r2SCAN ΔSCF gives the W interstitial in monoclinic HfO2 (charge 0, atom: O with 3 Hf at 2.13 to 2.17 Å and 1 W at 2.17 Å, 2.2 Å from the defect) (remark: such values missed their lab check; the ground state's spin is unsure) an O 1s core-level shift relative to the same site in the perfect crystal of 0.49 eV, an O 1s core-level binding energy shift relative to the average over O sites in the perfect crystal of 0.25 eV, an initial-state contribution to the O 1s core-level shift relative to the same site in the perfect crystal of 0.69 eV and a ΔE_B(O 1s) due to final-state effects (vs. the same site in the pristine host) of -0.20 eV.
DD-RSH-CAM gives Nb substituting for Zn in zinc-blende ZnS (F-43m) a nearest-neighbour Nb–S distance, charge state +3 of 2.28 angstrom, a displacement of Nb from the lattice site in charge state +3 of 0.06 angstrom, a nearest-neighbour Nb–S distance, charge state +2 of 2.34 angstrom, a displacement of Nb from the lattice site in charge state +2 of 0.06 angstrom, a nearest-neighbour Nb–S distance, charge state +1 of 2.39 angstrom and a displacement of Nb from the lattice site in charge state +1 of 0.05 angstrom.
DD-r2SCAN predicts that Pd on C's site in C (Fd-3m) (net spin 2 μB at charge 0 and 3 μB at charge -1) (remark: the spin is unsure) has a mass-weighted displacement ΔQ between charge states 0 and -1 of 1.05 amu^½ Å and a maximum displacement of any atom between the q = 0 and q = -1 geometries of 0.11 angstrom.
rev-vdW-DF2 gives an ordered monolayer of the sulfonic acid C6H6O3S (R-SO3H → RSO3* + ½ H2, R = phenyl) on bare Pt(111) (4.28 molecules per nm², 2 per cell) (remark: not checked against measurements; includes a rearrangement of the surface) an average reaction energy per adsorbate (uncoated surface and gas as reference, negative = favourable) of -0.72 eV and a monolayer formation energy per unit area from the uncoated surface and the gas (negative if favourable) of -3.1 eV/nm².
r2SCAN+rVV10 predicts that the band of the less bonded N-H stretch of hydrogen-bonded NH2 bonded to Hf and Si (one mode per cell) at the reacting site before the step N-H* + N-HfCl3* → (N)2HfCl2* + HCl (earlier: HfCl4 binds at N-H and loses Cl as HCl) on β-Si3N4(0001) functionalized with NH2 at 6.0/nm² and NH at 6.0/nm² (1.5 nm² supercell) (remark: such values missed their lab check in r2SCAN+rVV10; rough for a hydrogen-bonded group) has an anharmonic wavenumber estimated from a Morse potential of 3312 cm-1.
HSE06 hybrid DFT gives P on Si's site next to Y on Hf's site in HfSiO4 (I41/amd) (charge -1, spin 1/2, about C1 symmetry, nucleus: O with 1 P at 1.61 Å and 2 Hf at 2.19 to 2.30 Å, 1.61 Å from the atom with the most spin) (remark: this charge is never the stable one) an atomic p spin population ρ_p (PAW sphere) of 0.022 electrons.
rev-vdW-DF2 predicts that the reaction cyclo[C(C)CHCHCHCH]* → CHCHCHCHCC* on Rh(100) (remark: this method missed its lab check) has an energy barrier for the surface reaction from the adsorbed initial state of 0.81 eV.
HSE06 hybrid DFT gives a Si-centred dangling bond with C₃ back-bonds near the nitrogen-incorporated SiO2/4H-SiC polar-face interfaces (0.7 Å into the 4H-SiC from interface 1, the Si face, (0001), of 4H-SiC against nitrided SiO2, total charge 0, reaction: Si• + NH3 → Si-NH2 + H) (remark: one path at one site in one model; the bonds that change differ from those named; not checked against measurements) a TS energy referenced to the separated reactants, neutral dangling bond and gas-phase NH3 of 1.04 eV and a final-state energy, E_FS, with the bare neutral dangling bond and NH3 in the gas phase as the energy zero of 0.74 eV.
r2SCAN+rVV10 gives the reaction HF(g) → HF(surface, split or whole) on initially bare Si(111)-(2×2) adatom–rest-atom surface after adsorption of 0.7 HF per nm² (surface unit cell of 1.53 nm²) (remark: this method missed its lab check on metals; a rebuilt layer, which a real surface needn't reach) an average ΔE of reaction over the coverage range from zero to the present coverage of -3.22 eV.
rev-vdW-DF2//r2SCAN+rVV10 gives the etch reaction 1/2 Y2O3(s) + 3 HCl(g) + DME(g) → YCl3(DME)(g) + 1.5 H2O(g) (DME = 1,2-dimethoxyethane) of Y2O3 in its bulk form (Ia-3) (remark: only r2SCAN+rVV10 has a lab check's verdict) a total reaction energy per atom removed of -0.79 eV.
PBEsol ΔSCF on r2SCAN+rVV10 geometries gives an I atom (bonded to Si of the surface) of reacted SiH2I2 (split into H2ISi (on Ge) and I (on Si)) on OH/H-terminated Si0.5Ge0.5(100) (OH on Si and H on Ge of each dimer, alternating sides along the row) (adsorption density 0.82 nm⁻²) (remark: its lab check passed, but had no case like this; one random arrangement of the alloy; other products may be lower) an I 3d5/2 binding energy (referenced to the vacuum level of the adsorbate-free surface, calibrated to one measured line) of 624.19 eV.
r2SCAN+rVV10 gives a C atom (in C10H8Mg; bonded to 2 C and Mg, and to 3 Ta of the surface; one of 2 alike) of reacted MgCp2 (split into C10H8Mg (on Ta) and 2 × H (on Ta)) on clean Ta(110) surface (adsorption density 0.81 nm⁻²) (remark: other products may be lower) a shortest C–C bond of 1.45 angstrom, a C-C bond length (max) of 1.47 angstrom, a d(C–Mg) of 2.48 angstrom, a shortest adsorbate–surface C–Ta distance of 2.26 angstrom, a max. C-Ta bond length (adsorbate-substrate) of 2.52 angstrom and a vertical position with respect to the top non-H surface atom prior to adsorption of 1.6 angstrom.